Simulation summary

monoclinic tungsten aluminum oxide (WAlO4) [C2/m, monoclinic], (001) biaxial strain, ε = -1.2%
functional: GLLB-SC
calculated lowest direct band-gap energy E_dir: 2.066 eV

ScBi3Al2O9 [C2/m]
functional: DFT-HSE06
calculated lowest direct band-gap energy E_dir: 2.717 eV
mh* (harmonic average over directions): 0.499 mₑ

ZnCdNbN3 [Cm]
functional: DFT-HSE06
calculated lowest direct band-gap energy E_dir: 3.170 eV
median optical excitation energy: 6.671 eV

orthorhombic InSbO4 (indium antimonate) [Cmmm, orthorhombic]
functional: DFT-HSE06
calculated lowest direct band-gap energy E_dir: 2.424 eV